Simulation summary

## Ca2MgPd2 (space group Immm), r2SCAN structure, axes a < b < c
DFT-r2SCAN results
ballistic conductance per unit area across the (001) plane: 0.426 ×10¹⁵ S/m²
ballistic conductance per unit area across the (100) plane: 0.531 ×10¹⁵ S/m²
ballistic conductance per unit area across the (010) plane: 0.525 ×10¹⁵ S/m²
ballistic conductance per unit area across the (110) plane: 0.549 ×10¹⁵ S/m²
ballistic conductance per unit area across the (101) plane: 0.546 ×10¹⁵ S/m²
ballistic conductance per unit area across the (011) plane: 0.517 ×10¹⁵ S/m²

## Ba5Al5Sn (space group P-6m2), r2SCAN structure
DFT-r2SCAN results
ballistic conductance per unit area across the (0001) plane: 0.125 ×10¹⁵ S/m²
ballistic conductance per unit area across the (10-10) plane: 0.152 ×10¹⁵ S/m²
ballistic conductance per unit area across the (11-20) plane: 0.159 ×10¹⁵ S/m²
ballistic conductance per unit area across the (10-11) plane: 0.161 ×10¹⁵ S/m²

## marcasite-type copper diselenide, r2SCAN structure, axes c < a < b
DFT-r2SCAN results
ballistic conductance per unit area across the (111) plane: 0.563 ×10¹⁵ S/m²

## BaNi12B6 (space group R-3m), r2SCAN structure
LAK results
ballistic conductance per unit area across the (0001) plane: 0.428 ×10¹⁵ S/m²
ballistic conductance per unit area across the (10-10) plane: 0.502 ×10¹⁵ S/m²
ballistic conductance per unit area across the (11-20) plane: 0.492 ×10¹⁵ S/m²
ballistic conductance per unit area across the (10-11) plane: 0.456 ×10¹⁵ S/m²

## LuAl (space group Pbcm), r2SCAN structure, axes c < a < b
LAK results
ballistic conductance per unit area across the (001) plane: 0.407 ×10¹⁵ S/m²
ballistic conductance per unit area across the (100) plane: 0.249 ×10¹⁵ S/m²
ballistic conductance per unit area across the (010) plane: 0.276 ×10¹⁵ S/m²
ballistic conductance per unit area across the (110) plane: 0.268 ×10¹⁵ S/m²
ballistic conductance per unit area across the (101) plane: 0.346 ×10¹⁵ S/m²
ballistic conductance per unit area across the (011) plane: 0.380 ×10¹⁵ S/m²

## half-Heusler ZrNiBi, r2SCAN structure
DFT-r2SCAN results
ballistic conductance per unit area across the (001) plane: 0.535 ×10¹⁵ S/m²
ballistic conductance per unit area across the (110) plane: 0.587 ×10¹⁵ S/m²
ballistic conductance per unit area across the (111) plane: 0.615 ×10¹⁵ S/m²

## LiSnS2 (space group R-3m), r2SCAN structure
LAK results
remark: the lattice has imaginary phonons at 295 K in one or more functionals
ballistic conductance per unit area across the (0001) plane: 0.336 ×10¹⁵ S/m²
ballistic conductance per unit area across the (10-10) plane: 0.376 ×10¹⁵ S/m²
ballistic conductance per unit area across the (11-20) plane: 0.374 ×10¹⁵ S/m²
ballistic conductance per unit area across the (10-11) plane: 0.370 ×10¹⁵ S/m²

## LuAlSi (space group Cmcm), r2SCAN structure, axes a < c < b
LAK results
ballistic conductance per unit area across the (111) plane: 0.458 ×10¹⁵ S/m²